First-principles data

compound & symmetry & theory & result & observed \\
\hline
AlPO$_4$ & C222$_1$ & r2SCAN, of the electrons alone, at long wavelengths & birefringence 0.005; refractive index 1.494 & AlPO4 (berlinite, P3121): refractive index 1.524 (at 589 nm) \\
AsSeI & P3m1 & r2SCAN+rVV10 & density 5.43 g/cm³; energy above competing phases 38 meV/atom; cohesive energy 2.55 eV/atom & - \\